DFT results

La2FeRhSi2 [P-4m2] / r²SCAN with spin–orbit coupling / orbital moments (spins along c, Fe): 0.036 μB / orbital moments (spins along a, Fe): 0.065 μB
Hf3Zr3MnBi2 [P-62m] / r²SCAN with spin–orbit coupling / orbital moments (spins along c, Hf): -0.013 μB / orbital moments (spins along c, Mn): -0.035 μB / orbital moments (spins along b, Hf): -0.010 μB
V6CoGe [Pm-3] / r²SCAN with spin–orbit coupling / orbital moments (spins along b, V): -0.005 μB / orbital moments (spins along b, Co): 0.041 μB
Y2Ni9In [Cmmm] / r²SCAN with spin–orbit coupling / orbital moments (spins along b, Y): -0.003 μB / orbital moments (spins along c, Y): -0.003 μB
NaMnGe2O6 [C2/c] / r²SCAN with spin–orbit coupling / orbital moments (spins along [1 0 −0.41], Mn): -0.004 μB
Fe2Pt3 [Fdd2] / r²SCAN with spin–orbit coupling / orbital moments (spins along b, Fe): 0.073 μB / orbital moments (spins along a, Fe): 0.081 μB
MnCo2Al4 [R-3m] / r²SCAN with spin–orbit coupling / orbital moments (spins along c, Mn): 0.021 μB / orbital moments (spins along a, Mn): 0.018 μB
Ti5FeNi4 [P4/mmm] / r²SCAN with spin–orbit coupling / orbital moments (spins along c, Fe): 0.017 μB / orbital moments (spins along a, Fe): 0.018 μB
TiV2Te6 [C2/m] / r²SCAN with spin–orbit coupling / orbital moments (spins along b, Ti): 0.011 μB / orbital moments (spins along [1 0 0.07], Ti): 0.012 μB / orbital moments (spins along [1 0 0.07], V): -0.017 μB
Ti2FePt2CuAl2 [P-4m2] / r²SCAN with spin–orbit coupling / orbital moments (spins along c, Fe): 0.021 μB / orbital moments (spins along a, Fe): 0.021 μB
Hf3Mn2In3 [P-62m] / r²SCAN with spin–orbit coupling / orbital moments (spins along c, Hf): -0.046 μB / orbital moments (spins along c, Mn): -0.014 μB / orbital moments (spins along a, Hf): -0.049 μB
Cs2CdMnCl6 [Fm-3m] / r²SCAN with spin–orbit coupling / orbital moments (spins along c, Mn): 0.004 μB / orbital moments (spins along a, Mn): 0.004 μB
FePt [Pmma] / r²SCAN with spin–orbit coupling / orbital moments (spins along b, Fe): 0.077 μB / orbital moments (spins along b, Pt): 0.097 μB / orbital moments (spins along c, Fe): 0.091 μB / orbital moments (spins along c, Pt): 0.090 μB
FePt9Sn2 [P4/mmm] / r²SCAN with spin–orbit coupling / orbital moments (spins along a, Fe): 0.048 μB / orbital moments (spins along b, Fe): 0.052 μB
MnCoP6 [C2/m] / r²SCAN with spin–orbit coupling / orbital moments (spins along [3 0 −4], Mn): 0.023 μB / orbital moments (spins along [3 0 −4], Co): 0.002 μB / orbital moments (spins along b, Mn): 0.019 μB
ZnFeIrO6 [P-31c] / r²SCAN with spin–orbit coupling / orbital moments (spins along [103], Fe): 0.005 μB / orbital moments (spins along [103], Ir): -0.017 μB / orbital moments (spins along [103], O): 0.007 μB / orbital moments (spins along [120], Fe): 0.002 μB / orbital moments (spins along [120], Ir): 0.017 μB / orbital moments (spins along [120], O): 0.007 μB
Rh2Pt6Cu [C2/m] / r²SCAN with spin–orbit coupling / orbital moments (spins along [0.04 0 1], Rh): 0.036 μB / orbital moments (spins along [0.04 0 1], Cu): 0.000 μB / orbital moments (spins along [1 0 0.29], Rh): 0.029 μB / orbital moments (spins along [1 0 0.29], Cu): -0.002 μB
Y2MnAg [P4/mmm] / r²SCAN with spin–orbit coupling / orbital moments (spins along c, Mn): 0.004 μB / orbital moments (spins along a, Y): -0.005 μB / orbital moments (spins along a, Mn): 0.002 μB
PbFCl-type GdOCl / r²SCAN with spin–orbit coupling / orbital moments (spins along c, Gd): 0.017 μB / orbital moments (spins along a, Gd): 0.015 μB
VFeIrPt [Pmmm] / r²SCAN with spin–orbit coupling / orbital moments (spins along b, V): -0.005 μB / orbital moments (spins along b, Fe): 0.079 μB / orbital moments (spins along b, Ir): 0.068 μB / orbital moments (spins along b, Pt): 0.037 μB / orbital moments (spins along a, V): 0.006 μB / orbital moments (spins along a, Fe): 0.065 μB
Ti2CrGa [P4/mmm] / r²SCAN with spin–orbit coupling / orbital moments (spins along a, Cr): -0.005 μB
Ti2V2Ga [C2/m] / r²SCAN with spin–orbit coupling / orbital moments (spins along [1 0 −0.08], Ti): -0.009 μB / orbital moments (spins along [1 0 −0.08], V): -0.014 μB
MgMnRu2 [P4/mmm] / r²SCAN with spin–orbit coupling / orbital moments (spins along c, Ru): 0.062 μB / orbital moments (spins along a, Mn): 0.027 μB / orbital moments (spins along a, Ru): 0.052 μB
Sr2Pb2CuFeO6 [Pnc2] / r²SCAN with spin–orbit coupling / orbital moments (spins along a, Fe): 0.018 μB / orbital moments (spins along c, Fe): 0.018 μB